B3LYP-D4/C-PCM with 12 explicit outer waters gives aqueous [Ti(OH)4(H2O)2] (octahedral, singlet) a mean bond length from Ti to hydroxide of 1.876 Å, a mean bond length from Ti to water of 2.389 Å, a mean number of hydrogen bonds donated to the outer waters of 7 and a mean number of hydrogen bonds accepted from the outer waters of 6.